DFT results

1. MoTaC2 (P-3m1), same cell size and shape as MoVC2: LDA density of states within about 0.2 eV of the Fermi energy 0.509 states/eV per atom, ⟨v_F⟩ 4.273 10⁵ m/s
2. CaZn2Sb2 (P-3m1), under biaxial strain of -0.5% in the (0001) plane: optB86b-vdW density of states within about 0.2 eV of the Fermi energy 0.040 states/eV per atom, strain energy E_s 0.354 meV atom⁻¹, mean in-plane stress (negative in compression) -0.488 GPa
3. TaTiC (R3m): r2SCAN density of states within about 0.2 eV of the Fermi energy 0.649 states/eV per atom, ⟨v_F⟩ 3.779 10⁵ m/s
4. LaRhGe3 (I4mm): r2SCAN density of states within about 0.2 eV of the Fermi energy 0.312 states/eV per atom, direction-averaged Drude plasma frequency 4.011 eV, in-plane Drude plasma frequency 3.948 eV, free-carrier plasma energy in the c direction 4.135 eV, ρ × λ (directional average) 19.85 10⁻¹⁶ Ω m², resistivity–mean free path product in the basal plane 20.86 10⁻¹⁶ Ω m²
5. NaAlGa (P4/nmm): r2SCAN density of states within about 0.2 eV of the Fermi energy 0.381 states/eV per atom
6. B2 ZrRu: PBE density of states within about 0.2 eV of the Fermi energy 0.304 states/eV per atom, direction-averaged Drude plasma frequency 4.662 eV, ρ × λ (directional average) 17.25 10⁻¹⁶ Ω m²
7. Ti2Ag (I4/mmm): PBEsol density of states within about 0.2 eV of the Fermi energy 0.746 states/eV per atom, ⟨v_F⟩ 3.175 10⁵ m/s, Voigt–Reuss–Hill shear modulus 46.50 GPa, E_VRH 124.1 GPa, c11 209.7 GPa, c12 43.66 GPa
8. Ta2TiC3 (Immm): r2SCAN density of states within about 0.2 eV of the Fermi energy 0.285 states/eV per atom
9. Li3Au (Fm-3m), -3% uniaxial strain parallel to [001]: LDA density of states within about 0.2 eV of the Fermi energy 0.321 states/eV per atom, ⟨v_F⟩ 7.411 10⁵ m/s, strain energy E_s 0.171 meV atom⁻¹, uniaxial normal stress (compression negative) -0.176 GPa
10. ScAu2 (I4/mmm): r2SCAN density of states within about 0.2 eV of the Fermi energy 0.340 states/eV per atom, ⟨v_F⟩ 6.039 10⁵ m/s, direction-averaged Drude plasma frequency 4.591 eV, in-plane Drude plasma frequency 4.784 eV, free-carrier plasma energy in the c direction 4.179 eV, ρ × λ (directional average) 16.47 10⁻¹⁶ Ω m²
11. α-Hf: LDA density of states within about 0.2 eV of the Fermi energy 0.807 states/eV per atom, ⟨v_F⟩ 3.874 10⁵ m/s
12. Sc2C (R-3m), on the lattice of Y2C: r2SCAN density of states within about 0.2 eV of the Fermi energy 1.156 states/eV per atom, ⟨v_F⟩ 1.959 10⁵ m/s, direction-averaged Drude plasma frequency 2.566 eV, in-plane Drude plasma frequency 3.059 eV, free-carrier plasma energy in the c direction 1.022 eV, ρ × λ (directional average) 17.21 10⁻¹⁶ Ω m²